First-principles data

Within ωB97M-V//r²SCAN+rVV10, the reaction Al(HCOO)* + HCOOH(g) → Al(HCOO)2* + H* (on O) at a top Al atom (originally bonded to 3 O) on bare amorphous Al2O3 (1.11 nm² cell) (remark: not checked against measurements; one patch of a glass that a learned potential made) is found to have a reaction energy of the ligand's uptake of -2.68 eV.